Simulation summary

2H-silver indium oxide (101̄0) (No. 194) by r2SCAN => surface energy σ 0.83 J/m^2